A (101) thin film of TaRu5Si4 (tantalum ruthenium silicide) (≈9-Å-thick layer with the outermost Ru substituted by Ir, indices in the ordered crystal's lattice basis) was studied in r2SCAN meta-GGA, where its DOS near EF (about ±0.2 eV) equals 0.315 states/eV per atom. Within r2SCAN+SOC, the (11-20) face of Sc2SbS (R3m) (d_slab = 7.4 Å) is found to have a vacuum work function of 3.9 eV. Within r2SCAN+rVV10, the (001) face of BaNiGe (barium nickel germanide) (Cmce) (d_slab = 3.9 Å) is found to have a conduction band minimum below the vacuum level of 3.8 eV. Within r2SCAN+rVV10, Co_i× in half-Heusler NbCoGe (calculated in a cell of 48 atoms) (remark: doubtful: the moment doesn't fit the electron count, so bands are partly filled on this k-mesh) is found to have a total spin magnetic moment of the cell of 2.556 μ_B and a maximum atom-resolved spin moment of 1.583 μ_B.